{"formula": "Ga3AuPd4La2", "sg": "P-4m2", "xc": "r2SCAN", "colour CIELAB (L*)": 77, "colour CIELAB (a*)": 3, "colour CIELAB (b*)": 3, "colour CIELAB (C*)": 4}
{"formula": "AlGaCa", "sg": "P63mc", "xc": "r2SCAN", "colour CIELAB (L*)": 86, "colour CIELAB (a*)": -1, "colour CIELAB (b*)": 6, "colour CIELAB (C*)": 6}
{"formula": "GaZn5", "sg": "P-62m", "xc": "r2SCAN", "colour CIELAB (L*)": 89, "colour CIELAB (a*)": 0.00, "colour CIELAB (b*)": -4, "colour CIELAB (C*)": 4}
{"formula": "SnHfSe4", "sg": "P2/m", "xc": "r²SCAN+rVV10", "colour CIELAB (L*)": 64, "colour CIELAB (a*)": 1, "colour CIELAB (b*)": 6, "colour CIELAB (C*)": 6}
{"formula": "AgPd3La2As4", "sg": "P-4m2", "xc": "r2SCAN", "colour CIELAB (L*)": 73, "colour CIELAB (a*)": -1, "colour CIELAB (b*)": -1, "colour CIELAB (C*)": 2}
{"formula": "Ag2Au4Zn3", "sg": "C2/m", "xc": "r2SCAN", "colour CIELAB (L*)": 89, "colour CIELAB (a*)": 3, "colour CIELAB (b*)": 9, "colour CIELAB (C*)": 10}
{"formula": "Au6Ag2Mg", "sg": "C2/m", "xc": "r2SCAN", "colour CIELAB (L*)": 90, "colour CIELAB (a*)": 4, "colour CIELAB (b*)": 16, "colour CIELAB (C*)": 16}
{"formula": "RuNb2", "sg": "P-3m1", "xc": "r2SCAN", "colour CIELAB (L*)": 86, "colour CIELAB (a*)": -1, "colour CIELAB (b*)": 3, "colour CIELAB (C*)": 3}
{"formula": "Ga2Ca2Si", "sg": "C2/m", "xc": "r2SCAN", "colour CIELAB (L*)": 75, "colour CIELAB (a*)": -3, "colour CIELAB (b*)": 1, "colour CIELAB (C*)": 4}
{"formula": "Y4P3Se", "sg": "I4/mmm", "xc": "r2SCAN", "colour CIELAB (L*)": 61, "colour CIELAB (a*)": -1, "colour CIELAB (b*)": -4, "colour CIELAB (C*)": 4}
{"formula": "In7Sn2Bi3", "sg": "P2/m", "xc": "r²SCAN+rVV10", "colour CIELAB (L*)": 93, "colour CIELAB (a*)": 0.00, "colour CIELAB (b*)": 0.00, "colour CIELAB (C*)": 0.00}
{"formula": "AlPd2La2", "sg": "C2/c", "xc": "r2SCAN", "colour CIELAB (L*)": 80, "colour CIELAB (a*)": -1, "colour CIELAB (b*)": 14, "colour CIELAB (C*)": 15}